Formula & Symmetry & System & Functional & Remark & Bader charge of N (ground state) [e] & Change in the Bader charge of N (from the perfect crystal) [e] \\
\hline
β-Si3N4 & P63/m & Si on N's site next to a vacancy of N, charge 0, on the N site with 3 Si at 1.73 Å and the N site with 3 Si at 1.73 to 1.74 Å, atom: N with 3 Si at 1.76 to 1.77 Å, 2.7 Å from the defect & DFT-r2SCAN & leaves out electrons in basins with no nucleus & -2.28 & 0.03 \\